DFT results

Formula & Space group & Method & Density [g/cm³] & Energy above competing phases [meV/atom] & Cohesive energy [eV/atom] \\
\hline
In₂TiOBr₄ & P4mm & r2SCAN+rVV10 & 4.55 & 67 & 3.74 \\